According to HSE12, tetragonal Ti-Ta-Al compound TiTa2Al2 (space group P4/mbm) (at the lattice parameters of TiMo2Al2) has an electronic DOS in a window of about ±0.2 eV centered on the Fermi energy of 0.358 states/eV per atom.
According to PBEsol, tetragonal Ca2AuCu4As3 (calcium gold copper arsenide) (space group P-4m2) (ε_biax = -1.2% in the (001) plane) has an electronic DOS in a window of about ±0.2 eV centered on the Fermi energy of 0.311 states/eV per atom and an avg. in-plane stress (+ = tension) of -1.136 GPa.
According to optB88-vdW, Ir7Al3 (space group C2/m) (-1% biaxial strain in the (010) plane) has an electronic DOS in a window of about ±0.2 eV centered on the Fermi energy of 0.495 states/eV per atom.
At the HSE03 level, trigonal WHfS2Te2 (space group P3m1) shows an electronic DOS in a window of about ±0.2 eV centered on the Fermi energy of 0.197 states/eV per atom.
At the PBEsol level, tetragonal Nb-Ag compound Nb5Ag2 (space group I4/mmm) (ε_biax = -1.2% in the (110) plane) shows an electronic DOS in a window of about ±0.2 eV centered on the Fermi energy of 0.847 states/eV per atom, an energy relative to the unstrained structure of 4.384 meV atom⁻¹ and an avg. in-plane stress (+ = tension) of -3.196 GPa.
According to r²SCAN+rVV10, trigonal HfTi3Bi2P2 (hafnium titanium bismuth phosphide) (space group P3m1) has an electronic DOS in a window of about ±0.2 eV centered on the Fermi energy of 0.339 states/eV per atom.
At the HSE06 level, orthorhombic ScSiGe (space group Cmcm) (remark: doubtful) shows an electronic DOS in a window of about ±0.2 eV centered on the Fermi energy of 0.348 states/eV per atom.
At the r²SCAN level, tetragonal Hf-Zn compound Hf5Zn (space group P4/mmm) shows an electronic DOS in a window of about ±0.2 eV centered on the Fermi energy of 1.045 states/eV per atom, a G_Hill of 53.66 GPa, a Hill-averaged Young's modulus of 138.4 GPa, a second-order elastic constant C11 of 187.0 GPa, a second-order elastic constant C12 of 52.27 GPa and a second-order elastic constant C13 of 93.26 GPa.